Computed values

Pt2Ni9Ge [I4/mmm], I4/mmm ordered phase, 56% dissimilar pairs / r2SCAN / average DOS within approximately ±0.4 eV of the Fermi level: 0.948 states/eV per atom / spin polarization near the Fermi level: -56.67 % / largest single-site spin moment (m_max): 0.803 μ_B / configurational energy (P4/mmm ordering taken as zero): 0.401 meV/atom
BaCaCu8As4 [C2/m] / PBEsol / average DOS within approximately ±0.4 eV of the Fermi level: 0.352 states/eV per atom
Co4CuSe8 [F-43m] / vdW-DF3-opt1 / average DOS within approximately ±0.4 eV of the Fermi level: 0.533 states/eV per atom
Ta7Cr6 [R-3m] / mTASK / average DOS within approximately ±0.4 eV of the Fermi level: 0.686 states/eV per atom
Ga4SnSb2Te [Cm] / LDA / average DOS within approximately ±0.4 eV of the Fermi level: 0.105 states/eV per atom
TaNb6Co6 [R-3m], +0.75% (10-10) biaxial strain / PBEsol / average DOS within approximately ±0.4 eV of the Fermi level: 1.085 states/eV per atom / strain energy: 1.952 meV/atom / mean in-plane stress (negative in compression): 3.239 GPa
Ni8As2P [C2/m] / PBEsol / average DOS within approximately ±0.4 eV of the Fermi level: 0.570 states/eV per atom
Mn2Ga2AlIn [Amm2] / HSE06 / average DOS within approximately ±0.4 eV of the Fermi level: 0.323 states/eV per atom / spin polarization near the Fermi level: -7.06 % / largest single-site spin moment (m_max): 3.374 μ_B
WMo2CrC4 [Cm] / optB88-vdW / average DOS within approximately ±0.4 eV of the Fermi level: 0.265 states/eV per atom
Ni5In2 [Cccm], (001)-plane biaxial strain: +3%, cell clamped out of plane / PBEsol / average DOS within approximately ±0.4 eV of the Fermi level: 1.133 states/eV per atom / strain energy: 25.27 meV/atom / mean in-plane stress (negative in compression): 9.335 GPa
Y3Ni3Mg2N2 [R-3m] / PBEsol / average DOS within approximately ±0.4 eV of the Fermi level: 0.562 states/eV per atom
Ca4Au2S [P21/m] / v2-sregTM / average DOS within approximately ±0.4 eV of the Fermi level: 0.532 states/eV per atom